First-principles data

* InGaZnO<sub>4</sub> in the amorphous state, Zn atom (bonded to 4 O and 1 H; to 5 O without the defect; 1.84 Å from the defect) at an O vacancy holding one H (charge +1; as H on metal; the missing O was bonded to 1 In, 1 Ga and 1 Zn; nearest metals Zn at 2.0 Å, Ga at 2.0 Å, In at 2.5 Å, Ga at 2.7 Å and Ga at 3.1 Å): LAK on r2SCAN geometries (remark: such values missed their lab check; a learned potential made the glass) C_Q(⁶⁷Zn) -21.7 MHz